Calculated properties

Within rev-vdW-DF2, the reaction Co(CH2CHCH2)(CO)3(g) → Co(s) + C2H4(g) + 1/2 C2H2(g) + 3 CO(g) (remark: this method missed its lab check, putting depositions too far uphill) is found to have an electronic energy change of the reaction, ΔE of 3.81 eV, a thermodynamic driving force as ΔG of reaction at 200 °C, each gas at 1 bar of 1.11 eV, a thermodynamic driving force as ΔG of reaction at 300 °C, each gas at 1 bar of 0.60 eV and a thermodynamic driving force as ΔG of reaction at 400 °C, each gas at 1 bar of 0.10 eV. the reaction Ru(C6H6)(chd)(g) + 5 H2(g) → Ru(s) + 6 C2H4(g) (chd: 1,3-cyclohexadiene) was studied in rev-vdW-DF2 (remark: this method missed its lab check, putting depositions too far uphill), where its electronic energy change of the reaction, ΔE equals 0.36 eV, its thermodynamic driving force as ΔG of reaction at 200 °C, each gas at 1 bar equals -0.12 eV, its thermodynamic driving force as ΔG of reaction at 300 °C, each gas at 1 bar equals -0.34 eV and its thermodynamic driving force as ΔG of reaction at 400 °C, each gas at 1 bar equals -0.54 eV. Within r2SCAN+rVV10//rev-vdW-DF2, the reaction Ir(MeCp)(chd)(g) + 63/2 H2O2(g) → Ir(s) + 12 CO2(g) + 39 H2O(g) (chd: 1,3-cyclohexadiene) (remark: this method missed its lab check, putting depositions too far uphill) is found to have an electronic energy change of the reaction, ΔE of -101.66 eV, a thermodynamic driving force as ΔG of reaction at 200 °C, each gas at 1 bar of -114.29 eV, a thermodynamic driving force as ΔG of reaction at 300 °C, each gas at 1 bar of -116.79 eV and a thermodynamic driving force as ΔG of reaction at 400 °C, each gas at 1 bar of -119.22 eV. Within rev-vdW-DF2, the reaction IrH(PF3)4(g) + 5 Al(CH3)3(g) + 13 H2(g) → IrAl(s) + 4 AlF3(g) + 15 CH4(g) + 4 PH3(g) (remark: this method missed its lab check, putting depositions too far uphill) is found to have an electronic energy change of the reaction, ΔE of -19.18 eV, a thermodynamic driving force as ΔG of reaction at 200 °C, each gas at 1 bar of -20.13 eV, a thermodynamic driving force as ΔG of reaction at 300 °C, each gas at 1 bar of -20.57 eV and a thermodynamic driving force as ΔG of reaction at 400 °C, each gas at 1 bar of -20.94 eV. the reaction 8/3 RhAl(s) + Rh(acac)(CO)2(g) → 4/3 Al2O3(s) + 11/3 Rh(s) + 21/4 C(s) + 7/4 CH4(g) (acac: acetylacetonate) was studied in optB88-vdW//rev-vdW-DF2 (remark: this method missed its lab check, putting depositions too far uphill), where its electronic energy change of the reaction, ΔE equals -11.25 eV, its thermodynamic driving force as ΔG of reaction at 200 °C, each gas at 1 bar equals -10.84 eV, its thermodynamic driving force as ΔG of reaction at 300 °C, each gas at 1 bar equals -10.73 eV and its thermodynamic driving force as ΔG of reaction at 400 °C, each gas at 1 bar equals -10.62 eV. the reaction Rh(EtCp)(chd)(g) + 39/2 O3(g) → Rh(s) + C6H6(g) + 7 CO2(g) + 39/2 O2(g) + 11/2 H2O(g) (chd: 1,3-cyclohexadiene) was studied in optB88-vdW//rev-vdW-DF2 (remark: this method missed its lab check, putting depositions too far uphill), where its electronic energy change of the reaction, ΔE equals -67.44 eV, its thermodynamic driving force as ΔG of reaction at 200 °C, each gas at 1 bar equals -75.85 eV, its thermodynamic driving force as ΔG of reaction at 300 °C, each gas at 1 bar equals -77.67 eV and its thermodynamic driving force as ΔG of reaction at 400 °C, each gas at 1 bar equals -79.44 eV. Within rev-vdW-DF2, the reaction 2 Ni(acac)2(g) + SiHCl3(g) + 3 H2(g) → Ni2Si(s) + 4 CH3C(O)CHCCH2(g) + 3 HCl(g) + 4 H2O(g) (acac: acetylacetonate) (remark: this method missed its lab check, putting depositions too far uphill) is found to have an electronic energy change of the reaction, ΔE of 7.39 eV, a thermodynamic driving force as ΔG of reaction at 200 °C, each gas at 1 bar of 2.53 eV, a thermodynamic driving force as ΔG of reaction at 300 °C, each gas at 1 bar of 1.55 eV and a thermodynamic driving force as ΔG of reaction at 400 °C, each gas at 1 bar of 0.59 eV. Within RPBE//rev-vdW-DF2, the reaction Ti(CH3)Cl3(g) + 2 SiH3CH3(g) → TiSi2(s) + 3 CH4(g) + 3 HCl(g) (remark: this method missed its lab check, putting depositions too far uphill) is found to have an electronic energy change of the reaction, ΔE of 0.61 eV, a thermodynamic driving force as ΔG of reaction at 200 °C, each gas at 1 bar of -0.68 eV, a thermodynamic driving force as ΔG of reaction at 300 °C, each gas at 1 bar of -0.97 eV and a thermodynamic driving force as ΔG of reaction at 400 °C, each gas at 1 bar of -1.26 eV. Within optB88-vdW//rev-vdW-DF2, the reaction MoI4(g) → Mo(s) + 4 I(g) (remark: this method missed its lab check, putting depositions too far uphill) is found to have an electronic energy change of the reaction, ΔE of 5.58 eV, a thermodynamic driving force as ΔG of reaction at 200 °C, each gas at 1 bar of 4.23 eV, a thermodynamic driving force as ΔG of reaction at 300 °C, each gas at 1 bar of 3.94 eV and a thermodynamic driving force as ΔG of reaction at 400 °C, each gas at 1 bar of 3.66 eV. the reaction [ScBr3]2(g) → 2 ScBr3(s) was studied in r2SCAN+rVV10//rev-vdW-DF2 (remark: this method missed its lab check, putting depositions too far uphill), where its electronic energy change of the reaction, ΔE equals -3.05 eV, its thermodynamic driving force as ΔG of reaction at 200 °C, each gas at 1 bar equals -1.84 eV, its thermodynamic driving force as ΔG of reaction at 300 °C, each gas at 1 bar equals -1.60 eV and its thermodynamic driving force as ΔG of reaction at 400 °C, each gas at 1 bar equals -1.37 eV. the reaction Co(tmeda)Cl2(g) + 2 SiH3CH3(g) → CoSi2(s) + tmeda(g) + C2H4(g) + 3 H2(g) + 2 HCl(g) (tmeda: tetramethylethylenediamine) was studied in r2SCAN+rVV10//rev-vdW-DF2 (remark: this method missed its lab check, putting depositions too far uphill), where its electronic energy change of the reaction, ΔE equals 1.95 eV, its thermodynamic driving force as ΔG of reaction at 200 °C, each gas at 1 bar equals -0.59 eV, its thermodynamic driving force as ΔG of reaction at 300 °C, each gas at 1 bar equals -1.04 eV and its thermodynamic driving force as ΔG of reaction at 400 °C, each gas at 1 bar equals -1.49 eV. the reaction 1/2 CoSi(s) + Si2Cl6(g) → 1/2 CoSi2(s) + 3/2 SiCl4(g) was studied in r2SCAN+rVV10//rev-vdW-DF2 (remark: not checked against measurements), where its electronic energy change of the reaction, ΔE equals -0.28 eV, its thermodynamic driving force as ΔG of reaction at 200 °C, each gas at 1 bar equals -0.55 eV, its thermodynamic driving force as ΔG of reaction at 300 °C, each gas at 1 bar equals -0.59 eV and its thermodynamic driving force as ΔG of reaction at 400 °C, each gas at 1 bar equals -0.64 eV. Within optB88-vdW//rev-vdW-DF2, the reaction Ti(CH3CH(CH3)O)4(g) + 3 AlH3(N(CH3)3)(g) → Al3Ti(s) + 3 N(CH3)3(g) + 4 CH3C(CH3)O(g) + 13/2 H2(g) (remark: this method missed its lab check, putting depositions too far uphill) is found to have an electronic energy change of the reaction, ΔE of 6.51 eV, a thermodynamic driving force as ΔG of reaction at 200 °C, each gas at 1 bar of -0.59 eV, a thermodynamic driving force as ΔG of reaction at 300 °C, each gas at 1 bar of -1.88 eV and a thermodynamic driving force as ΔG of reaction at 400 °C, each gas at 1 bar of -3.18 eV. the reaction 5/3 WSi2(s) + W(CH3)6(g) → 10/3 SiC(s) + 8/3 WC(s) + 9 H2(g) was studied in RPBE//rev-vdW-DF2 (remark: this method missed its lab check, putting depositions too far uphill), where its electronic energy change of the reaction, ΔE equals -0.40 eV, its thermodynamic driving force as ΔG of reaction at 200 °C, each gas at 1 bar equals -6.06 eV, its thermodynamic driving force as ΔG of reaction at 300 °C, each gas at 1 bar equals -6.89 eV and its thermodynamic driving force as ΔG of reaction at 400 °C, each gas at 1 bar equals -7.73 eV. Within optB88-vdW//rev-vdW-DF2, the reaction TaCl5(g) + 9 SiH2I2(g) → TaSi2(s) + 9/2 SiI4(g) + 5/2 SiCl2(g) + 9 H2(g) (remark: this method missed its lab check, putting depositions too far uphill) is found to have an electronic energy change of the reaction, ΔE of 2.27 eV, a thermodynamic driving force as ΔG of reaction at 200 °C, each gas at 1 bar of -0.76 eV, a thermodynamic driving force as ΔG of reaction at 300 °C, each gas at 1 bar of -1.32 eV and a thermodynamic driving force as ΔG of reaction at 400 °C, each gas at 1 bar of -1.88 eV. the reaction 7 NiSi2(s) + Ni(CO)4(g) → 8 NiSi(s) + 2 SiO2(s) + 4 SiC(s) was studied in r2SCAN+rVV10//rev-vdW-DF2 (remark: this method missed its lab check, putting depositions too far uphill), where its electronic energy change of the reaction, ΔE equals -15.84 eV, its thermodynamic driving force as ΔG of reaction at 200 °C, each gas at 1 bar equals -13.89 eV, its thermodynamic driving force as ΔG of reaction at 300 °C, each gas at 1 bar equals -13.49 eV and its thermodynamic driving force as ΔG of reaction at 400 °C, each gas at 1 bar equals -13.09 eV. Within optB88-vdW//rev-vdW-DF2, the reaction Ni(iPr-dad)2(g) + Al(CH3)3(g) → NiAl(s) + 5 CH3CCH(g) + 4 HCN(g) + 17/2 H2(g) (iPr-dad: 1,4-diisopropyl-1,4-diazabutadiene) (remark: this method missed its lab check, putting depositions too far uphill) is found to have an electronic energy change of the reaction, ΔE of 17.69 eV, a thermodynamic driving force as ΔG of reaction at 200 °C, each gas at 1 bar of 4.39 eV, a thermodynamic driving force as ΔG of reaction at 300 °C, each gas at 1 bar of 2.12 eV and a thermodynamic driving force as ΔG of reaction at 400 °C, each gas at 1 bar of -0.16 eV. the reaction WOCl4(g) + 5 SiH2I2(g) → WSi2(s) + 2 SiCl2(g) + SiO(g) + 10 HI(g) was studied in optB88-vdW//rev-vdW-DF2 (remark: this method missed its lab check, putting depositions too far uphill), where its electronic energy change of the reaction, ΔE equals 8.34 eV, its thermodynamic driving force as ΔG of reaction at 200 °C, each gas at 1 bar equals 3.44 eV, its thermodynamic driving force as ΔG of reaction at 300 °C, each gas at 1 bar equals 2.54 eV and its thermodynamic driving force as ΔG of reaction at 400 °C, each gas at 1 bar equals 1.64 eV. the reaction NbBr5(g) + 2 SiCl4(g) + 13/2 H2(g) → NbSi2(s) + 5 HBr(g) + 8 HCl(g) was studied in optB88-vdW//rev-vdW-DF2 (remark: this method missed its lab check, putting depositions too far uphill), where its electronic energy change of the reaction, ΔE equals 8.90 eV, its thermodynamic driving force as ΔG of reaction at 200 °C, each gas at 1 bar equals 6.17 eV, its thermodynamic driving force as ΔG of reaction at 300 °C, each gas at 1 bar equals 5.61 eV and its thermodynamic driving force as ΔG of reaction at 400 °C, each gas at 1 bar equals 5.07 eV. the reaction Ta(CH3O)5(g) + 3 Al(CH3)3(g) → Al3Ta(s) + 5 CO(g) + 3 H2(g) + 9 CH4(g) was studied in r2SCAN+rVV10//rev-vdW-DF2 (remark: this method missed its lab check, putting depositions too far uphill), where its electronic energy change of the reaction, ΔE equals 4.94 eV, its thermodynamic driving force as ΔG of reaction at 200 °C, each gas at 1 bar equals -3.24 eV, its thermodynamic driving force as ΔG of reaction at 300 °C, each gas at 1 bar equals -4.72 eV and its thermodynamic driving force as ΔG of reaction at 400 °C, each gas at 1 bar equals -6.17 eV. Within r2SCAN+rVV10//rev-vdW-DF2, the reaction Ni(CH2CHCH2)Cp(g) + 2 SiH3N(CH3)2(g) → NiSi2(s) + CpH(g) + CH3CHCH2(g) + 2 HN(CH3)2(g) + H2(g) (remark: this method missed its lab check, putting depositions too far uphill) is found to have an electronic energy change of the reaction, ΔE of -1.89 eV, a thermodynamic driving force as ΔG of reaction at 200 °C, each gas at 1 bar of -2.88 eV, a thermodynamic driving force as ΔG of reaction at 300 °C, each gas at 1 bar of -3.13 eV and a thermodynamic driving force as ΔG of reaction at 400 °C, each gas at 1 bar of -3.37 eV. Within r2SCAN+rVV10//rev-vdW-DF2, the reaction Cu(hfac)2(g) + 8/3 Al(CH3)3(g) → CuAl2(s) + 2/3 Al(hfac)(CH3)2(g) + 4/3 CF2CCHCCF(g) + 8/3 CO(g) + 4 CH4(g) + 4 HF(g) (hfac: hexafluoroacetylacetonate) (remark: this method missed its lab check, putting depositions too far uphill) is found to have an electronic energy change of the reaction, ΔE of 5.10 eV, a thermodynamic driving force as ΔG of reaction at 200 °C, each gas at 1 bar of -1.33 eV, a thermodynamic driving force as ΔG of reaction at 300 °C, each gas at 1 bar of -2.58 eV and a thermodynamic driving force as ΔG of reaction at 400 °C, each gas at 1 bar of -3.82 eV. Within RPBE//rev-vdW-DF2, the reaction Al(CH3CH(CH2)CH3)3(g) + RhH(PF3)4(g) → RhAl(s) + 3 CH3C(CH2)CH3(g) + 4 PF3(g) + 2 H2(g) (remark: this method missed its lab check, putting depositions too far uphill) is found to have an electronic energy change of the reaction, ΔE of 0.79 eV, a thermodynamic driving force as ΔG of reaction at 200 °C, each gas at 1 bar of -4.87 eV, a thermodynamic driving force as ΔG of reaction at 300 °C, each gas at 1 bar of -5.90 eV and a thermodynamic driving force as ΔG of reaction at 400 °C, each gas at 1 bar of -6.92 eV. the reaction of gaseous Mo(CO)₆ with 2 SiH₃N(CH₃)₂(g) to give solid MoSi₂, 2 HN(CH₃)₂(g), 6 CO(g) and 2 H₂(g) was studied in RPBE//rev-vdW-DF2 (remark: this method missed its lab check, putting depositions too far uphill), where its electronic energy change of the reaction, ΔE equals 3.27 eV, its thermodynamic driving force as ΔG of reaction at 200 °C, each gas at 1 bar equals -1.39 eV, its thermodynamic driving force as ΔG of reaction at 300 °C, each gas at 1 bar equals -2.30 eV and its thermodynamic driving force as ΔG of reaction at 400 °C, each gas at 1 bar equals -3.20 eV.